DFT results

When Sn5Ge7 in P3, No. 143 is calculated with PET-OMat-S (machine-learned potential) (remark: without LO-TO splitting), the highest-frequency Γ mode without LO–TO splitting is 243 cm^-1.